First-principles data

Calculations on Sc₂PtSi (P2₁/m, #11) with r2SCAN meta-GGA yield a 46 component of the elastic stiffness tensor in Voigt notation of 3.6 GPa.
Calculations on SrGaGe₂ (P-3m1, #164) with r2SCAN meta-GGA yield a real part ε_1 of the complex permittivity for 633 nm light of 14 and an Im(ε) at 633 nm of 19.
Calculations on Sr₂CoOsO₆ (P-1, #2) with r2SCAN+U yield a d ln M/d ln V of 0.08 and a K of 147 GPa.
Calculations on Sr₂LaAgSe₄ (P2/m, #10) with r2SCAN+SOC yield a spin splitting ΔE_VB of 0.00 meV, a valence-band linear Rashba/Dresselhaus spin-splitting coefficient of 0.00 eV Å, a spin-orbit-induced spin splitting in the conduction band of 0.00 meV and a SOC-induced spin-splitting parameter α (conduction band) of 0.00 eV Å.